(10$\bar{1}$0) face of α-quartz SiO$_{2}$ carrying 7.6 vicinal silanol groups per nm², etch step (*O)2SiF2 + H2O(g) → (*O)SiF2(OH) + *OH (H2O breaking the Si-O back bond; once the site has reacted with 1 HF), cell area 1.31 nm² by HSE06-D3(BJ)//r2SCAN+rVV10 with a CCSD(T) cluster correction (remark: not checked against measurements) -> pre-reaction adsorption energy (negative = favorable) -0.67 eV, E(product) − E(separated reactants) -0.33 eV
H-covered AlN(0001)-2×2 with N adatoms, reaction GeH4(g) + H* → GeH3* + H2(g) (exchange with a surface group; the molecule's H atom bonds to the surface group's H atom, and the rest of the molecule stays on the surface) at a surface N adatom, 1.00 nm² cell by r2SCAN+rVV10 (remark: not checked against measurements) -> adsorption energy prior to reaction, negative for binding -0.24 eV
(0001)-oriented β-Si$_{3}$N$_{4}$ covered by NH$_{2}$ and NH species at respective areal densities of 6.0 and 6.0 per nm², etch step (*N)2Si(OH)2 + HF(g) → (*N)SiF(OH)2 + *NH (HF breaking the Si-N back bond; once the site has reacted with 1 H2O; the site also has a dative bond to *NH2), cell area 1.50 nm² by rev-vdW-DF2//r2SCAN+rVV10 (remark: not checked against measurements) -> pre-reaction adsorption energy (negative = favorable) -0.81 eV
otherwise H-terminated Ge(110), reaction Si(SiH3)4(g) → Si(SiH3)3* + SiH3* (dissociative adsorption) at two bonded surface atoms (bare Ge and bare Ge), 1.36 nm² supercell by r2SCAN+rVV10 (remark: not checked against measurements) -> adsorption energy prior to reaction, negative for binding -0.57 eV, energy of the product relative to the separated reactants -1.82 eV